{"formula": "Mo4C3Si", "sg": "Pmm2", "case": "neutral N in an interstitial position, 32-atom supercell, referenced to the pure elements", "xc": "PET-OMAD-S (machine-learned potential)", "formation energy [eV]": 1.80}
{"formula": "W2Ir9Pt", "sg": "P4/mmm", "case": "neutral Ir vacancy (site 4 of 4), 48-atom cell, from the pure elements", "xc": "r2SCAN", "formation energy [eV]": 2.28}
{"formula": "AgZnGaSe3", "sg": "Cm", "case": "neutral Se-on-Ag antisite, 36-atom cell, from the pure elements", "xc": "PBEsol", "formation energy [eV]": 1.60}
{"formula": "La2Rh4ZnGa3", "sg": "P-4m2", "case": "neutral Ga vacancy (5-fold site), 30-atom cell, from the pure elements", "xc": "PBEsol", "formation energy [eV]": 2.26}